Calculated properties

1. HgZn2Se3 [Cc], F on Se's site, site 4a at 0.14 0.09 0.4: r2SCAN+rVV10 with HSE06 band edges charge-state transition level (+/-) referenced to the VBM 1.01 eV, charge-state transition level (+/-) under the CBM 0.43 eV
2. SrGaSbO [P6$_{3}$mc, hexagonal], (11-20) surface, SrGaSbO termination above SrGaSbO, from the bulk band edges: r2SCAN EA 2.5 eV
3. hexagonal La$_{2}$O$_{3}$, lanthanum-vacancy-assisted migration of lanthanum-site magnesium, 4- charge state: RPA+ on r2SCAN's orbitals (remark: The guest and the vacancy have formal charges of one sign, so they may repel, and be kept together only by the definition; this method missed its lab check) migration energy within the (0 0 1) plane 1.53 eV
4. NaAuBr$_{4}$·2H$_{2}$O [Pnma, orthorhombic]: r2SCAN+rVV10 layer thickness d (between outermost atomic centres) 5.82 Å, layer-to-layer distance in the crystal 6.61 Å, shortest distance between atoms in adjacent layers 2.51 Å
5. 2H-MoTe$_{2}$, neutral molybdenum vacancy (V$_{Mo}$), Mo-rich growth conditions: r2SCAN+rVV10 energy of formation 3.8 eV
6. monoclinic ZrO2 [P21/c], Ti on Zr's site next to a vacancy of Zr: PBE0 (remark: Ti_Zr–v_Zr can rearrange into a lower defect; v_Zr can rearrange into a lower defect) binding energy of the complex for Ti$_{Zr}^{0}$ + V$_{Zr}^{4-}$ ⇌ (Ti$_{Zr}$-V$_{Zr}$)$^{4-}$ (energy released on pairing) 0.61 eV
7. ZnTi(BO$_{3}$)$_{2}$ [P2$_{1}$/c, monoclinic], titanium vacancy (V$_{Ti}$): r2SCAN with HSE06 band edges charge-state transition level (3-/4-) referenced to the VBM 2.26 eV, charge-state transition level (3-/4-) under the CBM 2.12 eV
8. AgZnPO4 [P21/c], neutral O vacancy, site 4e at 0.48 0.54 0.72, O-rich: r2SCAN formation energy before geometry optimization 4.91 eV, ΔM$_{tot}$ 0.0 μB
9. Pd$_{2}$Ge$_{0.238}$As$_{0.762}$ [P-62m, hexagonal], chemically disordered alloy: r2SCAN mean atomic volume 15 Å3/atom
10. Ti3Zn3N [Fd-3m], neutral N vacancy, N-rich: r2SCAN energy of formation 4.8 eV
11. SrLaMgTaO$_{6}$ [Pc, monoclinic], (010) surface, O termination above O and La, from the bulk band edges: HSE06 VBM depth below vacuum 7.5 eV
12. TeO$_{2}$ [C2/c, monoclinic], (010) surface, Te termination above 2 O, from the bulk band edges: r2SCAN+rVV10 EA 2.3 eV
13. Cu$_{3}$PSe$_{4}$ [Pmn2$_{1}$, orthorhombic]: r2SCAN formation enthalpy -0.2 eV/atom
14. Ti2Ru3As2 [R3m], (10-11) surface, ending in half a plane of As over Ru, Ti, Ru, As and Ru: r2SCAN WF 4.1 eV
15. PaCl$_{4}$ [I4$_{1}$/amd, tetragonal], neutral chlorine vacancy (V$_{Cl}$), Cl-rich growth conditions: r2SCAN+rVV10 energy of formation 3.4 eV
16. AsF$_{5}$ [I4/m, tetragonal], fluorine vacancy (V$_{F}$), Wyckoff position 8h (0.07, 0.26, 0): r2SCAN+rVV10 with HSE06 band edges (remark: By its imaginary polar vibration the perfect crystal would distort at 0 K, and these numbers are for the undistorted form) charge-state transition level (+/0) referenced to the VBM 4.26 eV, charge-state transition level (+/0) under the CBM 2.46 eV, charge-state transition level (0/-) referenced to the VBM 4.52 eV, charge-state transition level (0/-) under the CBM 2.20 eV
17. Cu$_{2}$GeSe$_{3}$ [Cc, monoclinic], germanium antisite on the copper site (Ge$_{Cu}$), Wyckoff site 4a, (x, y, z) = (0.01, 0.25, 0.5), atomic chemical potentials minimizing the defect formation energy: r2SCAN with HSE06 band edges (remark: further charges may be stable) defect formation energy ΔH$_{D}$,q (q = +3, E$_{F}$ = E$_{V}$) 2.00 eV, defect formation energy ΔH$_{D}$,q (q = +1, E$_{F}$ = E$_{V}$) 1.02 eV
18. BaAgZn [P-6m2], (0001) surface, ending in Ba over AgZn: r2SCAN WF 2.4 eV
19. Ti$_{3}$Sn$_{2}$O$_{10}$ [Cmm2, orthorhombic], (010) surface, 5 O termination above Ti$_{6}$Sn$_{4}$O$_{10}$, from the bulk band edges: HSE06 EA 4.8 eV
20. 4H-SiC [P6$_{3}$mc, hexagonal], gallium–carbon defect pair (Ga$_{Si}$–C$_{i}$): r2SCAN binding energy of the complex for Ga$_{Si}^{-}$ + C$_{i}^{2+}$ ⇌ (Ga$_{Si}$-C$_{i}$)$^{+}$ (energy released on pairing) 1.38 eV, binding energy of the complex for Ga$_{Si}^{-}$ + C$_{i}^{+}$ ⇌ (Ga$_{Si}$-C$_{i}$)$^{0}$ (energy released on pairing) 0.78 eV, binding energy of the complex for Ga$_{Si}^{-}$ + C$_{i}^{0}$ ⇌ (Ga$_{Si}$-C$_{i}$)$^{-}$ (energy released on pairing) 0.25 eV
21. TiCoSi [Pnma, orthorhombic], (101) surface, Si termination above Ti: r2SCAN WF 3.9 eV
22. La$_{10}$Se$_{19}$ [P4$_{2}$/n, tetragonal], iodine on the selenium site (I$_{Se}$), Wyckoff site 2a, (x, y, z) = (0.25, 0.25, 0.25), atomic chemical potentials minimizing the defect formation energy: r2SCAN+rVV10 with HSE06 band edges defect formation energy ΔH$_{D}$,q (q = +1, E$_{F}$ = E$_{V}$) 0.33 eV, defect formation energy ΔH$_{D}$,q (q = 0, E$_{F}$ = E$_{V}$) 1.36 eV
23. zinc-blende ZnSe [F-43m], In on Zn's site next to Li on Zn's site: HSE06 (remark: shallow levels aren't counted) only stable defect charge 0 e
24. Bi$_{6}$TeO$_{12}$ [R-3, rhombohedral], lead on the bismuth site (Pb$_{Bi}$), defect formation energy minimized over growth conditions: r2SCAN+rVV10 with HSE06 band edges (remark: further charges may be stable) formation energy with the Fermi level at midgap 0.23 eV